Crystal, Space group, Method, Remark, Result
cubic intermetallic Au7Ga, Fm-3m, r2SCAN+SOC, -, average volume per atom 17 Å3/atom
In2SbP, P-4m2, PBEsol, -, calculated VBM–CBM gap 0.0 eV
hexagonal BeZn2OTe2, P63mc, HSE06, -, calculated minimum direct band gap 0.425 eV; orientationally averaged effective hole mass (harmonic average) 0.343 m_e
orthorhombic zirconium vanadium carbide (ZrV3C4), Pmm2, PET-OMat-S (machine-learned potential), doubtful: it relaxed to a cell whose proportions differ from the given one's by over 8%, average volume per atom 12 Å3/atom